Computed values

Within HSE06 ΔSCF on r²SCAN geometries, the Va_As–Be_Ga center in zinc-blende GaAs (space group F-43m) (charge 0, atom: As with 1 Be at 2.21 Å and 3 Ga at 2.45 to 2.46 Å, 2.2 Å from the defect) (remark: such values missed their lab check; one k-point can split like atoms by about 0.3 eV) is found to have an As 3d binding energy shift with respect to the pristine bulk of -0.17 eV.